Simulation summary

Calculations on La-doped polar orthorhombic Hf0.5Zr0.5O2 (Pca2₁) with La on 6.25% of cation sites and charge-compensating vacancies on 1.56% of O sites ((001) film, +1% biaxial strain, one Hf15Zr15La2O63 SQS) with r2SCAN+rVV10 yield a density of 7.986 g/cm³ and an effective polar phonon frequency of 286 cm-1.

Calculations on B in place of one Ru atom 0.7 Å below the Ru(10-10) surface with RPBE on rescaled rev-vdW-DF2 geometries (remark: the same calculation in rev-vdW-DF2 missed its lab check on pure metals) yield a substitution energy (B taken from gaseous BH3 minus 3/2 H2, Ru returned to solid Ru) of -0.05 eV and a segregation energy (from the like site 4.6 Å deep, negative if this site is favored) of -1.14 eV.

Calculations on B_Ba in tetragonal perovskite TiBaO3 with r²SCAN (remark: the perfect host is probably unstable at 0 K) yield a distance from the B atom to its nearest neighbour, O (charge +1) of 1.39 Å and a displacement of the B atom from the lattice site (charge +1) of 1.70 Å.

Calculations on the C_Si–C_Si complex in β-Si3N4 (charge +1, spin 1/2, about Cs symmetry, nucleus: N with 1 C at 1.53 Å and 2 Si at 1.76 to 1.77 Å, 2.41 Å from the atom with the most spin, mean of 2 alike) with PBEsol on HSE06 geometries yield an isotropic ¹⁴N hyperfine coupling a of 8.99 MHz, an axial ¹⁴N hyperfine coupling b (A∥ = a + 2b) of 2.55 MHz and a net spin on the atom (in its Voronoi cell) of 0.044 electrons.

With HSE06 (partly with r2SCAN force constants) + T-matrix and Boltzmann transport, we obtain for substitutional Mn in cubic C (Fd-3m) (charge state +1, 2 unpaired electrons, free-carrier scattering neglected, defect concentration 1 × 10²⁰ cm⁻³, T = 300 K, RTA) (remark: the same calculation in r2SCAN missed its lab check on dopants that give free carriers; leaves out scattering by the defect's spin or reorientation; from a small supercell, whose images affect the defect strongly) a phonon frequency (below which 50% of the heat is carried) of 8.5 THz and a phonon mean free path (below which 50% of the heat is carried) of 330 nm.

Calculations on an O atom (bonded to 2 In and 1 Ga; 3.45 Å from the defect) at interstitial H (charge -1; as a hydroxyl; nearest metals Ga at 2.4 Å, In at 2.5 Å, Zn at 2.5 Å, In at 2.8 Å and In at 2.8 Å) in amorphous InGaZnO4 quenched at 270 K/ps with r²SCAN (remark: such values missed their lab check; a learned potential made the glass; metals trap two of the electrons, and in HSE06 such forms are almost never as stable as charge +1; includes a lasting rearrangement of the glass; the sign means little, as η is near 1) yield a quadrupole coupling C_Q of ¹⁷O of -3.07 MHz and a field-gradient asymmetry η of 0.98.

With HSE, we obtain for interstitial Au in monoclinic HfO2 (P21/c) (net spin 0 μB at charge +3 and 1 μB at charge +2) (remark: one charge is never the lowest (negative U); the host also self-traps holes; such barriers missed their lab check, and real ones can be far lower) a classical capture barrier from the configuration-coordinate curves (hole capture at charge +2) of 0.18 eV and a Marcus capture barrier (hole capture at charge +2) of 0.12 eV.

Calculations on the band of the O-H stretch of OH bonded to Si (2 modes per cell) at the reacting site before the step O-H* + SiMe2(NMe2)2 → O-SiMe2(NMe2)* + HNMe2 on α-cristobalite SiO2(101) slab bearing 4.9 single silanols (≡Si-OH) per square nanometer of surface (in-plane cell area of 1.6 nm²) with GGA-PBEsol (remark: not checked against measurements) yield an infrared intensity (per cell, field normal to the surface) of 2.9 km/mol.